ωB97M-V//ωB97X-D3(BJ) predicts that gaseous AlMe2 (name: dimethylaluminium) has a root-mean-square radius of the extra electron's orbital in the relaxed anion of 2.2 Å. ωB97M-V//ωB97X-D3(BJ) predicts that gaseous InMe2(CH2tBu) (name: dimethyl(neopentyl)indium) has a root-mean-square radius of the extra electron's orbital in the relaxed anion of 2.3 Å. ωB97M-V//ωB97X-D3(BJ) predicts that gaseous SiCl3(Me-amd) (name: trichloro(N,N'-dimethylacetamidinato)silane) has a root-mean-square radius of the extra electron's orbital in the relaxed anion of 1.9 Å. ωB97M-V//ωB97X-D3(BJ) gives gaseous GaMePh (name: methyl(phenyl)gallium) a root-mean-square radius of the extra electron's orbital in the relaxed anion of 2.1 Å.